When the initial uptake of SiH2I2 after the inhibitor (dimethylamino)trimethylsilane (100 Pa; a layer with a one-molecule gap in each cell wherever it stays, which leaves SiOCH with none) on adsorbate-free Cu(111) against model SiOCH (methylated a-SiO2, 2.8 Si-bound CH3 and 1.4 OH per square nanometre) (precursor partial pressure 10 Pa) is calculated with transition-state theory on rev-vdW-DF2//r2SCAN+rVV10 (no better than guessing on published processes) (remark: this method missed its lab check on sticking probabilities; first steps on ideal surfaces, not a film's selectivity; one patch of a glass that a learned potential made; the slab may have a lower form; this approach missed its lab check on selectivity; uptake on Cu(111) may be too high), the log10(R_Cu(111)/R_SiOCH) for uptake at 250 °C is 10.0, the log10(R_Cu(111)/R_SiOCH) for uptake at 400 °C is 9.0 and the log10(R_Cu(111)/R_SiOCH) for uptake at 550 °C is 8.4.